Calculated properties

Crystal & Space group & System & Functional & Remark & Result \\
\hline
YAG (YAG) & - & Ti at the Y position, with the pure elements as reservoirs & hybrid DFT (HSE06) & a hybrid suits this metal reservoir poorly; not checked against measurements & formation energy with Fermi level in mid gap 2.68 eV; most stable charge with Fermi level in mid gap 0.00 e; formation energy with Fermi level at valence band top (charge +1) -0.28 eV; formation energy with Fermi level at valence band top (charge 0) 2.68 eV; formation energy with Fermi level at valence band top (charge -1) 7.63 eV \\
3R-molybdenum disulfide & - & As at the S position, on the 3a site with 3 Mo neighbours at a mean 2.40 Å, with the pure elements as reservoirs & hybrid DFT (HSE06) & not checked against measurements & formation energy with Fermi level in mid gap 1.25 eV; most stable charge with Fermi level in mid gap -1 e; formation energy with Fermi level at valence band top (charge -1) 1.91 eV \\
2H-aluminum nitride & - & Mn interstitial, with the pure elements as reservoirs & hybrid DFT (HSE06) & a lower state may be missing; a hybrid suits this metal reservoir poorly; not checked against measurements & formation energy with Fermi level in mid gap 5.75 eV; most stable charge with Fermi level in mid gap 1 e; formation energy with Fermi level at valence band top (charge +3) -0.33 eV; formation energy with Fermi level at valence band top (charge +2) 0.22 eV; formation energy with Fermi level at valence band top (charge +1) 2.95 eV; formation energy with Fermi level at valence band top (charge 0) 7.59 eV \\
wurtzite GaN & P63mc & Nb on Ga's site, with the pure elements as reservoirs & rev-vdW-DF2 with HSE06 band edges & not checked against measurements & formation energy with Fermi level in mid gap -0.18 eV; most stable charge with Fermi level in mid gap 2 e \\
2H-tungsten disulfide & P63/mmc, no. 194 & Mn interstitial, with the pure elements as reservoirs & r2SCAN+rVV10 with HSE06 band edges & a lower state may be missing; not checked against measurements & formation energy with Fermi level in mid gap 1.48 eV; most stable charge with Fermi level in mid gap 2 e \\
beta-Si3N4 & P63/m & interstitial H, with the pure elements as reservoirs & rev-vdW-DF2 with HSE06 band edges & a lower state may be missing; not checked against measurements & formation energy with Fermi level in mid gap 1.56 eV; most stable charge with Fermi level in mid gap 1 e \\
bixbyite indium oxide & - & Cu interstitial, with the pure elements as reservoirs & hybrid DFT (HSE06) & a lower state may be missing; not checked against measurements & formation energy with Fermi level in mid gap 1.05 eV; most stable charge with Fermi level in mid gap 2 e; formation energy with Fermi level at valence band top (charge +3) -1.56 eV; formation energy with Fermi level at valence band top (charge +2) -1.55 eV; formation energy with Fermi level at valence band top (charge +1) -0.19 eV \\
zinc-blende BP & F-43m & interstitial Co, with the pure elements as reservoirs & hybrid DFT (HSE06) & a lower state may be missing; a hybrid suits this metal reservoir poorly; not checked against measurements & formation energy with Fermi level in mid gap 2.98 eV; most stable charge with Fermi level in mid gap 1 e; formation energy with Fermi level at valence band top (charge +1) 2.00 eV; formation energy with Fermi level at valence band top (charge 0) 3.17 eV; formation energy with Fermi level at valence band top (charge -1) 5.03 eV \\
LiNbO3-type lithium tantalate & - & Ti at the Ta position, with the pure elements as reservoirs & hybrid DFT (HSE06) & a hybrid suits this metal reservoir poorly; not checked against measurements & formation energy with Fermi level in mid gap 0.79 eV; most stable charge with Fermi level in mid gap -1 e; formation energy with Fermi level at valence band top (charge -1) 3.54 eV; formation energy with Fermi level at valence band top (charge -2) 8.25 eV \\
alpha-quartz germanium dioxide & - & Si interstitial, with the pure elements as reservoirs & r2SCAN with HSE06 band edges & a lower state may be missing; the guest may have taken a host atom's site; not checked against measurements & formation energy with Fermi level in mid gap -1.66 eV; most stable charge with Fermi level in mid gap 2 e \\
rhombohedral germanium telluride & - & Zn at the Ge position, with the pure elements as reservoirs & rev-vdW-DF2 with HSE06 band edges & not checked against measurements & formation energy with Fermi level in mid gap -0.05 eV; most stable charge with Fermi level in mid gap 0.00 e \\
B4C & Cm & interstitial Si, with the pure elements as reservoirs & hybrid DFT (HSE06) & a lower state may be missing; the guest may have taken a host atom's site; not checked against measurements & formation energy with Fermi level in mid gap 6.05 eV; most stable charge with Fermi level in mid gap 0.00 e; formation energy with Fermi level at valence band top (charge 0) 6.05 eV; formation energy with Fermi level at valence band top (charge -2) 10.89 eV \\
wurtzite CdSe & P63mc & interstitial Mo, with the pure elements as reservoirs & rev-vdW-DF2 with HSE06 band edges & a lower state may be missing; an unsure finite-size correction; not checked against measurements & formation energy with Fermi level in mid gap 3.03 eV; most stable charge with Fermi level in mid gap 3 e \\
cubic indium phosphide & F-43m, no. 216 & Ta at the In position, with the pure elements as reservoirs & r2SCAN+rVV10 with HSE06 band edges & not checked against measurements & formation energy with Fermi level in mid gap 1.28 eV; most stable charge with Fermi level in mid gap 1 e \\
h-boron nitride & P63/mmc, no. 194 & P at the B position, with the pure elements as reservoirs & hybrid DFT (HSE06) & not checked against measurements & formation energy with Fermi level in mid gap 3.81 eV; most stable charge with Fermi level in mid gap 0.00 e; formation energy with Fermi level at valence band top (charge +2) 0.88 eV; formation energy with Fermi level at valence band top (charge +1) 2.21 eV; formation energy with Fermi level at valence band top (charge 0) 3.81 eV \\
normal spinel magnesium aluminate & - & Cr at the Al position, with the pure elements as reservoirs & r2SCAN with HSE06 band edges & not checked against measurements & formation energy with Fermi level in mid gap 2.16 eV; most stable charge with Fermi level in mid gap 0.00 e \\